First-principles data

(100) Si3C2Ge surface (I-4m2, #119), slab thickness = 6.6 Å by PET-OMat-S (machine-learned potential) => surface energy γ 1.25 J/m^2
(11-20) Ge2SiC surface (P3m1, #156), slab thickness = 3.6 Å by PBE => surface energy γ 0.51 J/m^2
(100) NbTaAsP surface (Imm2, #44), slab thickness = 10.1 Å by PBEsol => surface energy γ 2.68 J/m^2
(11-20) Hg2SeTe surface (P3m1, #156), slab thickness = 4.4 Å by PBE+D3(BJ) (remark: doubtful: it includes the strain energy of another functional's geometry) => surface energy γ 0.23 J/m^2
(001) Cu3Ni2 surface (Immm, #71), slab thickness = 18.6 Å by EAM (force field) => surface energy γ 2.49 J/m^2
(001) Au2Pd surface (I4/mmm, #139), slab thickness = 6.0 Å by r2SCAN => surface energy γ 1.13 J/m^2
(100) Ti2LaKO6 surface (I-42m, #121), slab thickness = 10.9 Å by LDA (remark: doubtful: it includes the strain energy of another functional's geometry) => surface energy γ 1.21 J/m^2
(001) CdO surface (P42/mnm, #136), slab thickness = 7.2 Å by r2SCAN => surface energy γ 1.06 J/m^2; vs experimental value: CdO (Fm-3m): mean surface energy 0.5 J/m² (rough surface enthalpy from heat of dissolution of powder, heat of solution calorimetry)
(11-20) MoHfCN surface (P3m1, #156), slab thickness = 8.8 Å by LDA => surface energy γ 3.14 J/m^2
(100) SnMg surface (Pmmn, #59), slab thickness = 10.6 Å by PBE (remark: doubtful: it includes the strain energy of another functional's geometry) => surface energy γ 0.51 J/m^2
Nb (Im-3m), (001) surface, 14.7 Å film by WC (remark: doubtful: it includes the strain energy of another functional's geometry) => surface energy γ 2.58 J/m^2; vs experimental value: Nb (Im-3m): mean surface energy 2.1 J/m² (high temperature, near melting point)
AuAg (R-3m), (10-10) surface, 5.1 Å film by MACE-MPA-0 (machine-learned potential) => surface energy γ 0.76 J/m^2